Calculated properties

PbB2Se4 (space group I422) | TASK | calculated largest Eg near the Fermi energy: 2.794 eV | calculated electronic gap between occupied and empty levels: 2.794 eV
V3Ru4Zn (space group R-3m) | DFT (PBEsol) | c33: 423.1 GPa | c44: 114.1 GPa | ν_VRH: 0.310 | polycrystalline longitudinal sound velocity: 6.517 km/s | speed of sound (shear waves, polycrystal): 3.422 km/s | Debye temperature derived from elastic moduli: 483.8 K
MnFe2PdNi2 (space group P4/mmm), (110) facet, film thickness 5.5 Å | hybrid DFT (HSE06) | calculated Eg: 0.00 eV
La2Ir2Cu (space group Immm) | DFT (r2SCAN) | volume per atom: 21.4 Å³ per atom